Simulation summary

| Crystal | Space group | System | Method | Remark | Result | experiment |
|---|---|---|---|---|---|---|
| (110)-oriented zinc blende cadmium telluride surface | - | 7.0 Å slab | revPBE | - | ionization potential 5.11 eV | ionisation energy = 5.79 eV (single crystal, (110) face, 1x1 surface) |
| (110)-oriented chalcopyrite cadmium tin phosphide surface | #122 | 6.3 Å slab | PBEsol | - | electron affinity χ 4.85 eV | CdSnP2 (chalcopyrite, I-42d): electron affinity = 4.41 eV |
| β-Si3N4 | P63/m | neutral N interstitial, 28-atom cell | LDA | - | computed largest energy gap near the Fermi level 2.037 eV; computed ε(lowest unoccupied) − ε(highest occupied) 0.384 eV | undoped Si3N4 (amorphous): band gap = 5.0 eV (approximate value) |
| CdAsSe3 | #148 | - | rVV10 | - | ΔE_f -0.18 eV atom⁻¹ | - |
| indium aluminum sulfide InAlS3 | #161 | Pb dopant on an In site, 1-in-6 replacement | PBEsol | - | lattice constant a 6.331 Å; unit-cell edge length c 16.83 Å; average nearest-neighbor distance at the 6-coordinate dopant site 2.765 Å; lattice volume change on a per-atom basis 1.156 % | - |
| CoNiAl2 intermetallic | #4 | neutral Al-on-Ni antisite, calculated in a cell of 32 atoms | r2SCAN | - | average outward relaxation of the first-neighbor shell around the defect 0.034 Å; maximum host-atom displacement 0.137 Å | - |
| lanthanum titanium germanide LaTiGe2 | #63 | - | PBE | - | computed VBM–CBM gap 0.00 eV | - |
| In6Te3Se2S | - | 2D form | PBE | doubtful | electron affinity χ 4.19 eV | - |
| SnGeSi | P3m1 | Tl substituting for Sn (next to 4 Ge), 1 in 8 | PBEsol | doubtful | substitution energy 0.78 eV | - |
| (111)-oriented alpha′-InAg3 surface | - | 9.6 Å slab | PBEsol | - | vacuum work function 4.52 eV | - |
| (11-20)-oriented ordered AlP0.5As0.5 surface | #156 | 7.8 Å slab | PBE+D4 | - | electron affinity χ 3.90 eV | - |
| TiCrS2 | P-3m1 | (10-10) surface, 11.7 Å film | PBE | - | mean distance to the closest neighbouring atom 2.406 Å; distance between the top and bottom atomic planes of the slab 10.95 Å; separation of the closest pair of atoms 2.336 Å | - |
| (11-20)-oriented vanadium aluminum carbide MAX phase surface | #194 | 4.3 Å slab | SCAN | doubtful: it includes the strain energy of another functional's geometry | γ_surf 2.84 J/m² | - |
| VAsBr | P3m1 | sheet, 2 layers | PBE+D3(BJ) | doubtful | vacuum work function 3.82 eV | - |
| (100)-oriented GaB2N3 surface | #44 | 6.8 Å slab | rSCAN | - | ionization potential 6.00 eV | - |
| SrCu2N2 | P2/m | (110) surface, 12.5 Å film | r2SCAN | - | vacuum work function 2.79 eV | - |
| (100)-oriented gallium antimonide surface | #119 | 16.3 Å slab | PET-OMat-S (machine-learned potential) | - | γ_surf 0.23 J/m² | - |
| (11-20)-oriented ordered InP0.5Sb0.5 surface | #156 | 4.4 Å slab | HSE06+D3(BJ) | - | electron affinity χ 3.38 eV | - |
| TaCo3Al2 | Pmma | - | PBE | - | magnetic moment 0.31 μB per atom | - |
| cubic cesium zirconium iodide | - | Ti dopant on a Zr site, 1-in-4 replacement | r2SCAN | - | substitution energy 1.34 eV | - |
| (11-20)-oriented Zn2BeS2Se surface | #156 | 3.7 Å slab | WC | - | electron affinity χ 2.78 eV | - |
| Ga6AsSb5 | #25 | - | PBEsol | - | lattice constant a 4.272 Å; unit-cell edge length b 12.84 Å; unit-cell edge length c 6.027 Å | - |
| scandium gallium oxide ScGaO3 | #161 | - | PBE | - | computed VBM–CBM gap 3.57 eV | - |
| W4Re intermetallic | #12 | (100)-oriented surface, 6.5 Å slab | PET-MAD-S 1.6 (machine-learned potential) | - | γ_surf 3.94 J/m² | - |